DFT results

formula; symmetry; system; theory; remark; result
Fe₂O₆SnTl; R3; -; HSE; -; largest spin moment on one atom 4.113 μB
CoTeMoO6; -; sheet; GGA-PBEsol; -; largest spin moment on one atom 2.530 μB
trirutile O₆Ta₂V; -; (100) surface, 9.5 Å slab; r2SCAN+rVV10; not the ground state; magnetic moment 0.33 μB per atom
Cd₂Pb₂Se₅Sn; R-3m; (11-20) surface, 8.4 Å slab; SCAN; doubtful: it includes the strain energy of another functional's geometry; surface energy 0.27 J/m²